Computed values

transition-state theory on rev-vdW-DF2//r2SCAN+rVV10 gives Hf(NO3)4 adsorbed on a full inhibitor layer of acetylacetone (enol) (bound by Hacac → C5H7O2* + ½ H2; 2.5 per nm²) on bare (0001) face of ruthenium (1.57 nm² cell, gas at 10 Pa) (remark: not checked against measurements; it binds more strongly between the inhibitors; the adsorbed precursor is ionized, so this holds only at about one per cell; with estimated vibrations) a lg θ_eq for molecular adsorption at 250 °C, with no reactions considered of -6.1.